ordered CdS0.5Te0.5 (space group #160) by GGA-PBEsol -> C44 12.50 GPa, Hill-averaged Poisson ratio 0.361, longitudinal sound velocity v_l (polycrystalline) 3.553 km/s, transverse sound velocity v_t of the polycrystalline aggregate 1.659 km/s, elastic Debye temperature θ_D 180.4 K
Ge5SiN8 (space group F-43m) by GGA-PBE -> C44 227.9 GPa, Hill-averaged Poisson ratio 0.199, calculated Vickers hardness (empirical relation) 25.95 GPa, longitudinal sound velocity v_l (polycrystalline) 8.723 km/s, transverse sound velocity v_t of the polycrystalline aggregate 5.349 km/s, elastic Debye temperature θ_D 817.6 K
GaAs (space group P63mc), on the lattice of InAs by r2SCAN meta-GGA -> C44 29.28 GPa, Hill-averaged Poisson ratio 0.027, longitudinal sound velocity v_l (polycrystalline) 3.831 km/s, transverse sound velocity v_t of the polycrystalline aggregate 2.670 km/s, elastic Debye temperature θ_D 282.8 K [measured: unstrained GaAs (F-43m): longitudinal speed of sound 5.15 km/s, transverse speed of sound 3.35 km/s (300 K); unstrained GaAs (cubic, F-43m): Debye temperature 344 K; unstrained GaAs (sphalerite, F-43m): Poisson's ratio 0.29]
Cd5Ni5Sr2 (space group #187) by SevenNet-l3i5 (machine-learned potential) -> C44 25.19 GPa